First-principles data

| Formula | Symmetry | System | Theory | Net moment [μB per atom] |
|---|---|---|---|---|
| TiRuNiAl | No. 216 | cell parameters taken from HfRuNiAl | WC | 0.00 |